First-principles data

When an O atom (bonded to 3 In and 1 Ga; 3.31 Å from the defect) at interstitial H (charge -1; as a hydroxyl; nearest metals Zn at 2.1 Å, Ga at 2.4 Å, In at 2.5 Å, Zn at 2.6 Å and Zn at 2.7 Å) in amorphous form of InGaZnO4 is calculated with HSE06 on r²SCAN geometries (remark: such values missed their lab check; a learned potential made the glass; metals trap two of the electrons, and in HSE06 such forms are almost never as stable as charge +1; includes a lasting rearrangement of the glass), the C_Q(¹⁷O) is 1.46 MHz.